Calculated properties

| Compound | Symmetry | Case | Functional | Remark | Result |
|---|---|---|---|---|---|
| clean Si0.25Ge0.75(001)-(2×1) | - | reaction GeH4(g) → GeH3* + H* (dissociative adsorption) at the two atoms of one dimer (bare Si and bare Si), lateral cell area of 2.51 nm² | rev-vdW-DF2//r2SCAN+rVV10 | not checked against measurements; one random arrangement of the alloy | adsorption energy before reaction (negative if bound) -0.31 eV; reaction energy relative to the separated reactants -2.05 eV |
| wurtzite CoO(0001) with 5.7 bridging OH per nm² (a model of cobalt's native oxide) | - | reaction MoCl5 → MoCl4* + Cl* at a full inhibitor layer of acetylacetone (enol) (bound by Hacac + OH* → C5H7O2* + H2O; 2.8 per nm²), less one molecule per cell,, 1.40 nm² cell, gas at 10 Pa | transition-state theory on r2SCAN+rVV10 | not checked against measurements; with estimated vibrations | log₁₀ of the Arrhenius prefactor for the surface reaction starting from the adsorbed state, in s⁻¹, at 400 °C 13.2; common logarithm of the forward reaction rate coefficient (per second, from the adsorbed state) at 400 °C 4.1 |
| clean (0001) facet of Ru | - | reaction Ta(NMe2)5 → Ta(NMe2)4* + NMe2* (Ta(NMe2)5 = pentakis(dimethylamido)tantalum) at a full inhibitor layer of bis(dimethylamino)dimethylsilane (bound by SiMe2(NMe2)2 → SiC6H17N2* + ½ H2; 1.9 per nm²), less one molecule per cell,, 1.57 nm² periodic slab, gas held at 10 Pa | transition-state theory on optB88-vdW//r2SCAN+rVV10 | not checked against measurements; an unconfirmed saddle; the inhibitors move aside, over an unknown barrier; the product can fall back, so it assumes a further step that takes 1 s; with estimated vibrations | log10 of the net turnover frequency in s⁻¹ at 150 °C, neglecting competing reactions -7.0; log10 of the net turnover frequency in s⁻¹ at 250 °C, neglecting competing reactions -8.7; log10 of the net turnover frequency in s⁻¹ at 350 °C, neglecting competing reactions -10.3 |
| aminated monoclinic HfO2(001), with 3.8 bridging NH2 and 3.8 bridging OH per nm² | - | O atom (in C5H7O2; bonded to C, and to 2 Hf of the surface) of reacted acetylacetone (enol) (split into C5H7O2 (on Hf) and H (on N)), coverage 0.95 per nm² | r2SCAN+rVV10 | the surface is metastable, as it has a lower form; other products may be lower | interatomic distance between bonded O and C atoms 1.30 angstrom; shortest adsorbate–surface O–Hf distance 2.29 angstrom; max. O-Hf bond length (adsorbate-substrate) 2.32 angstrom; perpendicular height above the outermost heavy atom of the adsorbate-free substrate 0.0 angstrom |
| shorted SrRuO3(001)/KNbO3(001)/SrRuO3(001) MFM stack (tetragonal P4mm ferroelectric, RuO2 electrode termination) | - | tFE = 17 cation layers, KO-terminated, cubic perovskite SrRuO3 strained to the FE lattice, sharp interfaces, single domain | HSE06 band edges on the r2SCAN+rVV10 line-up | this method missed its lab check; sensitive to spin | electron barrier Φe at the interface with negative bound polarization charge 1.43 eV; n-type SBH (polarization into the interface) 0.56 eV; hole Schottky barrier height with polarization pointing away from the interface 1.48 eV; hole SBH at the interface on the head side of the polarization vector 2.34 eV |
| polar orthorhombic (Pca21) ZrO2 with Y on 3.12% of the cation sites and F on 1.56% of the anion sites | - | unstressed, disorder represented by a single Zr31YO63F quasirandom cell | HSE06 on r2SCAN+rVV10 geometries | not checked against measurements | calculated bandgap (counting any defect levels) 5.53 eV |
| clean (110) facet of Mo | - | reaction MoCl5 → MoCl4* + Cl* at a full inhibitor layer of acetone (bound by acetone → C3H5O* + ½ H2; 4.6 per nm²), less one molecule per cell,, 1.54 nm² periodic slab, gas held at 10 Pa | transition-state theory on r2SCAN+rVV10 | not checked against measurements; from a constrained structure, not a true saddle; other bonds change too; the inhibitors move aside, over an unknown barrier; with estimated vibrations | Arrhenius Ea of the reaction from the adsorbed state at 400 °C 1.17 eV; log₁₀ of the Arrhenius prefactor for the surface reaction starting from the adsorbed state, in s⁻¹, at 400 °C 13.2; common logarithm of the forward reaction rate coefficient (per second, from the adsorbed state) at 400 °C 4.4; log10 kr (reverse reaction, kr in s⁻¹) at 400 °C 8.3; log10 of the site-normalized forward reaction rate in s⁻¹ at 400 °C, treating the reaction as irreversible 3.9 |
| lone Mn ad-atom on Ni(111) | - | - | RPBE | the same calculation in r2SCAN+rVV10 missed its lab check on metal adatoms | adsorption energy referenced to the isolated gas-phase atom (negative if bound) -2.904 eV |
| rutile SnO2 | - | tin-site tantalum, q = +1, defect density 1×10²⁰ cm⁻³, without phonon-carrier scattering, orientational average | HSE06 (partly with r2SCAN force constants) + T-matrix and Boltzmann transport | the same calculation in r2SCAN missed its lab check on dopants that give free carriers | lattice thermal conductivity κL at 300 K in the mass-only approximation for defect scattering 42.9 W m-1 K-1 |
| substrate-free HfO2 film with a thickness of 6 cation layers, cut parallel to the (001) plane of the polar Pca21 crystal | - | polar axis [001], 1×2 slab with 2 OH⁻ added to the positively poled face and 2 H⁺ to the negatively poled face, 1 Hf replaced by Ba and 1 O removed per 52 Å² cell, Ba in the outermost cation layer of the positively poled face | PBEsol on r2SCAN+rVV10 geometries | the same calculation in r2SCAN+rVV10 missed its lab check; the doped film is only metastable with the dopants in the middle; includes a lasting rearrangement of the host with the dopants in the middle | segregation energy from the film's middle (negative if favorable) -2.219 eV per Ba |
| gas-phase reaction Zn(OtBu)2 + H2S → Zn(OtBu)(SH) + tBuOH | - | - | transition-state theory on CCSD(T)//PBE0-D3(BJ) | not checked against measurements; the reactants first form a complex; the barrier from the reactants' complex may be much higher | log10(k_obs/s⁻¹) under pseudo-first-order conditions, 100 Pa co-reactant, 200 °C 3.4; log10(k_obs/s⁻¹) under pseudo-first-order conditions, 100 Pa co-reactant, 300 °C 3.1; log10(k_obs/s⁻¹) under pseudo-first-order conditions, 100 Pa co-reactant, 400 °C 3.0 |
| α-Al2O3 | R-3c, rhombohedral | hydrogen at an interstitial site neighboring hydrogen at an interstitial site, charge +2, atom: O with 1 H at 0.99 Å and 3 Al at 1.90 to 2.03 Å, 1.0 Å from the defect | r²SCAN | - | ground-state partial charge on oxygen from Bader analysis -1.56 e; Δq_Bader(O) relative to the pristine bulk 0.11 e |
| bare Cu(111) | - | reaction Mo(MeCp)(CO)2(NO) → Mo(MeCp)(CO)2* + NO* (Mo(MeCp)(CO)2(NO) = dicarbonyl(methylcyclopentadienyl)(nitrosyl)molybdenum), 0.88 nm² cell | rev-vdW-DF2//r2SCAN+rVV10 | r2SCAN+rVV10 missed its lab check on barriers; a structure isn't fully relaxed | surface reaction barrier starting from the adsorbed state 0.61 eV; ETS relative to the separated reactants -0.13 eV |
| Al7BN8 | Cm, monoclinic | boron-site carbon, alloy with ordered site occupancies | r2SCAN with HSE06 band edges | this method missed its lab check on levels | zero-phonon line energy E_ZPL for capture of a hole by the defect with charge 0 3.10 eV; lattice reorganization energy λ (h⁺ capture, initial q = 0) 0.82 eV; average vibrational quantum for hole capture by a center of charge 0 91 meV; HR factor S, lower limit (h⁺ capture, charge state 0) 9.0; classical barrier ΔEb for non-radiative hole capture in the 0 charge state 1.59 eV; PL band width W(300 K) for hole capture by the 0 state 0.66 eV |
| diamond-cubic Ge | Fd-3m, cubic | hydrogen at an interstitial site, spin state with total moment 1 μB for defect charge 0 and 0 μB for defect charge -1, metastable form of the defect at charge 0 | HSE | one charge is never the lowest (negative U); such values missed their lab check | effective vibrational energy ħΩ of the charge 0 state along the 0/-1 configuration coordinate 13 meV; relaxation energy in charge state -1, from the equilibrium geometry of charge state 0 0.13 eV; Huang–Rhys factor S for relaxation in charge state -1 from the geometry of charge state 0 9.0; effective vibrational energy ħΩ of the charge -1 state along the 0/-1 configuration coordinate 14 meV; full width at half maximum of the emission band at 0 K for electron capture at charge 0 0.10 eV |
| aqueous cleavage of the Si-O bond of Si(CH2NH2)(OH)2-OSiH3 (a cluster model of a low-k film or a silane's monolayer) by water | - | 3 additional explicit water molecules, pure water, associative mechanism | ωB97M-V/SMD//B3LYP-D4 | this method missed its lab check; the change with temperature is unreliable | activation free energy at 80 °C (largest rise from the reactants or any earlier minimum) 52.6 kJ/mol; log10 of the per-bond transition state theory rate in s⁻¹ at 80 °C in pure H2O 5.1; activation free energy at 160 °C (largest rise from the reactants or any earlier minimum) 54.6 kJ/mol; log10 of the per-bond transition state theory rate in s⁻¹ at 160 °C in pure H2O 6.4 |
| amorphous InGaZnO4 of low density (5.53 g/cm³) | - | Ga atom (bonded to 5 O; 3.25 Å from the defect) at interstitial H (charge -1; as H on metal; nearest metals Zn at 1.6 Å, Zn at 2.0 Å, Zn at 2.6 Å, Ga at 3.1 Å and Ga at 3.2 Å) | LAK on r2SCAN geometries | such values missed their lab check; a learned potential made the glass; usually not the lowest form at this charge | gallium-71 quadrupolar coupling C_Q -14.5 MHz |
| atomic P adlayer on Si-terminated hexagonal MoSi2(10-11) | - | lateral cell area: 1.07 nm² | rev-vdW-DF2 | not checked against measurements | average formation energy per adsorbate with respect to PH3 and H2 gases, 0.9 adsorbates/nm² -1.30 eV; average formation energy per adsorbate with respect to PH3 and H2 gases, 3.7 adsorbates/nm² -1.12 eV; average formation energy per adsorbate with respect to PH3 and H2 gases, 5.6 adsorbates/nm² -0.98 eV |
| amorphous indium-gallium oxide (3:1 In:Ga) | - | O atom (bonded to 3 In and 1 Ga; 2.70 Å from the defect) at an O vacancy holding one H (charge -1; as H on metal; the missing O was bonded to 3 In and 1 Ga; nearest metals Ga at 1.6 Å, In at 2.3 Å, In at 2.6 Å, In at 3.0 Å and In at 3.6 Å) | HSE06 on r2SCAN geometries | such values missed their lab check; a learned potential made the glass; it may ionize in a larger cell; metals trap two of the electrons, and in HSE06 such forms are almost never as stable as charge +1 | oxygen-17 quadrupolar coupling C_Q 3.39 MHz |
| NH2- and H-passivated Si(100)-(2×1) with one of each on every dimer and the NH2 groups lined up on a single side of the row | - | reaction NH2* + BuSH → SBu* + NH3 (BuSH = butanethiol), 1.18 nm² periodic slab, gas held at 10 Pa | transition-state theory on ωB97M-V//r2SCAN+rVV10 | r2SCAN+rVV10 missed its lab check on sticking probabilities | log10 of the net turnover frequency in s⁻¹ at 150 °C, neglecting competing reactions -4.2; log10 of the net turnover frequency in s⁻¹ at 250 °C, neglecting competing reactions -3.8; log10 of the net turnover frequency in s⁻¹ at 350 °C, neglecting competing reactions -3.6; log10 of the net turnover frequency in s⁻¹ at 450 °C, neglecting competing reactions -3.4 |
| amorphous indium-zinc oxide (2:1 In:Zn) | - | O vacancy (charge +1) | HSE06 on r2SCAN geometries | not checked against measurements; a learned potential made the glass; such forms are almost never the stable ones; most sites may ionize in a larger cell; some sites aren't minima in HSE06 | second-moment width √M2 of the whole EPR spectrum from In, Ga and H hyperfine couplings (mean value for 11 sites) 379.8 mT; σ of the entire EPR pattern (In, Ga and H hfs), min of 11 sites 232.9 mT; greatest overall electron spin resonance rms line width due to In, Ga and H hyperfine structure among 11 sites 463.8 mT; 1σ spread over 11 sites in the rms width of the full EPR spectrum due to In, Ga and H hyperfine splittings 82.3 mT |
| SiCl4 adsorbed on amorphous SiO2 with 4.1 Si-CH3 per nm² | - | coverage 0.69 per nm², intact | r2SCAN+rVV10 | one small patch, and a learned potential made the glass; at best metastable, as a reacted form is lower in r2SCAN+rVV10 | total Bader charge summed over the adsorbate atoms, net of nuclear charge 0.01 e; adsorbate-induced shift of the vacuum level 0.05 eV |
| C2H4 adsorption complex on clean Pt(111) | - | not dissociated, surface concentration 0.94E14 cm-2 | RPBE | the same calculation in r2SCAN+rVV10 missed its lab check | adsorption energy (negative if bound) -0.74 eV |
| V grown pseudomorphically on Hf(0001) | - | - | GGA-PBEsol | the same calculation in r2SCAN+rVV10 missed its lab check on wetting | ΔE per atom for adding monolayer 1 from unstrained bulk metal (< 0 for wetting) 0.95 eV; layer 2 addition energy per atom, relative to the equilibrium bulk metal 0.30 eV; layer 3 addition energy per atom, relative to the equilibrium bulk metal 0.55 eV; Δγ = (EML/sub − E_sub − N E_bulk)/A 1.76 J/m^2; ΔE_bury per atom (first ML beneath one substrate layer) -0.22 eV |
| gaseous SiH(OEt)3 | - | name: triethoxysilane | ωB97X-D3(BJ) | - | maximum O–Si–O valence angle 113 deg |
| zinc blende AlN doped with 25% Gd on the cation sites | - | unstressed, disorder represented by a single Al36Gd12N48 quasirandom cell | r2SCAN+rVV10 | not checked against measurements | lattice constant a 4.596 angstrom |
| ferroelectric orthorhombic ZrO2 | - | zirconium-site molybdenum | r²SCAN | - | molybdenum Bader net charge at a total defect charge of +2 2.87 e; molybdenum Bader net charge at a total defect charge of +1 2.62 e; molybdenum Bader net charge at a total defect charge of 0 2.33 e; molybdenum Bader net charge at a total defect charge of -1 1.96 e; molybdenum Bader net charge at a total defect charge of -2 1.64 e; molybdenum Bader net charge at a total defect charge of -3 1.27 e |
| 4H-SiC(0001), with one OH on each top Si atom | - | etch step (*C)3Si(OH) + HBr(g) → (*C)3SiBr + H2O(g) (HBr replacing OH), 0.98 nm² cell | HSE06-D3(BJ)//r2SCAN+rVV10 with a ωB97M-V cluster correction | r2SCAN+rVV10 missed its lab check on barriers; a higher saddle may lie on the way; on the hexagonally stacked one of this polytype's two terraces; the saddle covers only a later part of the step; the saddle may be that of another motion | E_act (adsorbed reactants → TS) 2.63 eV; TS energy relative to isolated reactants 2.36 eV; overall energy barrier (largest increase from any state to a subsequent one, including desorption) 2.63 eV |
| CoAl | Pm-3m | free-standing 0.42 nm diameter [111] nanowire, 6 atoms per repeat, as Al3Co3 | RPBE on rescaled PBEsol geometries | not checked against measurements | per-atom excess energy E_exc vs. bulk (0 K) 1.517 eV/atom; energy relative to bulk, normalised to the nominal surface area (T = 0 K) 2.19 J/m^2 |
| hydrogenated amorphous silicon carbonitride (SiCN:H) with 39% H (modelled as Si36N22C28H54) | - | reaction Si-C + NH3 → Si-NH2 + H-C of one molecule with one Si-C bond, at one 1.85 Å bond picked as typical, with the attacked Si bonded to 1 N and 3 C, and the leaving C to 1 H and 3 Si at angles of 104°, 111° and 116° to the bond | rev-vdW-DF2 on r2SCAN+rVV10 geometries | not checked against measurements; the glass is a bond-switching model | E(pre-reaction complex) − E(empty glass) − E(free molecule) -0.38 eV |
| antipolar Pbca-Hf0.5Zr0.5O2 with 6.25% of the host cations replaced by scandium and 1.56% of the oxygen sites left vacant to compensate | - | film constrained in plane to the (111) net of the polar phase, biaxially strained by -1%, own lowest-energy orientation, alloy modeled by one Hf15Zr15Sc2O63 SQS | r2SCAN+rVV10 | - | effective coordination number of O 3.4; average first-shell bond length of O 2.130 angstrom |
| beta-Si3N4 | - | N position 2c on the triad axis | r²SCAN | - | on-site spring constant k_min of nitrogen in the most compliant direction 10.6 eV/Å²; on-site IFC of N (intermediate axis) 39.2 eV/Å²; on-site IFC of N (stiffest axis) 39.2 eV/Å² |